Computed values

Al5P4As (Imm2), (100) surface, 3.9 Å film by PBEsol -> surface energy 0.78 J/m²